Calculated properties

Compound  Space group  Functional  Result
Eu7Er8YTe16  R-3m  r²SCAN+rVV10  density 7.79 g/cm3; energy relative to competing phases 6 meV per atom; electronic density of states at the Fermi level N(EF) 0.43 per eV per atom
Ba1 Cu2 Te2  Pnma, No. 62  r2SCAN  density 6.68 g/cm3; energy relative to competing phases 28 meV per atom; cohesive energy per atom 3.74 eV per atom